We ran r2SCAN on HSE06 geometries on a pair made of a silicon dopant on an aluminum site and a magnesium dopant on an aluminum site in theta-Al₂O₃ [#12] (charge -1, spin 1/2, on the Al site with 4 O at a mean 1.77 Å and the Al site with 6 O at a mean 1.93 Å, about C1 symmetry) (remark: this charge is never the stable one) and found that its combined contribution of all aluminum atoms to the net spin magnetisation is 0.21 electrons, its combined contribution of all magnesium atoms to the net spin magnetisation is 0.00 electrons, its combined contribution of all oxygen atoms to the net spin magnetisation is 0.41 electrons and its combined contribution of all silicon atoms to the net spin magnetisation is 0.38 electrons.
When a Co atom (bonded to 5 C and Co, and to Ge of the surface) of intact adsorbed dicobalt hexacarbonyl tert-butylacetylene on clean Ge(100)-p(2×2) with buckled dimers (coverage 0.78 per nm²) is calculated with r2SCAN ΔSCF on r2SCAN+rVV10 geometries (remark: not checked against measurements; partly dissociated, with a bond stretched by over 18%; less sure for a transition metal in a compound), the core-level Co 2p3/2 binding-energy shift (relative to Co bonded to 5 C and Co in gaseous CCTBA) is -1.79 eV, the initial-state part of the Co 2p3/2 shift (relative to Co bonded to 5 C and Co in gaseous CCTBA) is -0.06 eV and the final-state (screening) part of the Co 2p3/2 shift (relative to Co bonded to 5 C and Co in gaseous CCTBA) is -1.73 eV.
We ran HSE06 on an O vacancy decorated with NH near the interface of amorphous SiO₂ on amorphous InGaZnO₄ (0.3 Å into the amorphous SiO2 from interface 1) (remark: one site in one model; a nearby site is lower; a lower state of another sort isn't counted; the passivant doesn't stay bonded at the defect; includes a wider rearrangement of the stack; not checked against measurements) and found that its ΔE of passivation exchanging atoms with molecular N₂ and H₂ (negative means exothermic), EF = midgap of amorphous InGaZnO₄ is -0.57 eV and its reaction energy of defect + NH₃ → passivated defect + H₂ (negative if exothermic), Fermi level at mid-gap of amorphous InGaZnO₄ is 0.55 eV.
When the magnesium interstitial in ordered GeSe₀.₇₅S₀.₂₅ [#2] (an ordered alloy, with the pure elements as reservoirs) is calculated with HSE06 (remark: a lower state may be missing; not checked against measurements), the energy of defect formation with the Fermi level at the gap centre is 0.03 eV, the thermodynamically stable charge state at EF = E_VBM + Eg/2 is 2 e and the ΔEf(q = +2) with the Fermi energy at the VBM is -1.44 eV.
We ran r2SCAN+rVV10 on wurtzite ZnO with Cd on 8.33% of the cation sites ((0001) film at +1% biaxial strain, one quasi-random Zn44Cd4O48 cell, single domain) (remark: not checked against measurements) and found that its piezoelectric tensor element e33 is 1.52 C/m², its piezoelectric tensor element e31 is -0.60 C/m², its piezoelectric tensor element e15 is -0.49 C/m² and its e31,eff of a substrate-clamped thin film is -1.51 C/m².
When one impact of a neutral 25 eV Xe atom on Mo(110) + 0.5 ML O (3-fold hollow, 2×1) (incident along the normal, on a line that passes 0.97 Å from Mo 0.1 Å below the top and 1.70 Å from Mo at the top, slab at 0 K, depths below the host's highest atom, negative above it) is calculated with r2SCAN molecular dynamics (remark: one trajectory, not a mean), the r(projectile–nearest atom) at t = 1.3 fs is 4.07 Å, the r(projectile–nearest atom) at t = 11.6 fs is 3.59 Å, the r(projectile–nearest atom) at t = 22.3 fs is 3.14 Å, the r(projectile–nearest atom) at t = 33.1 fs is 2.72 Å, the r(projectile–nearest atom) at t = 44.3 fs is 2.16 Å and the r(projectile–nearest atom) at t = 52.2 fs is 1.96 Å.
When the band of the C-C stretch of CH3 bonded to C (2 modes per cell) at the reacting site after the step ZnEt2 → ZnEt* + Et* on uncovered (111) face of iridium (1.0 nm² cell) is calculated with PBEsol (remark: not checked against measurements; the product may have lower forms), the IR intensity per cell with the field normal to the surface is 5.5 km/mol.
When CH2CN adsorbed on Al-terminated NiAl(100) is calculated with RPBE//rev-vdW-DF2 (remark: the same calculation in rev-vdW-DF2 missed its lab check), the ΔEf (vs. CH₄(g), NH₃(g), H₂(g)) is 2.15 eV.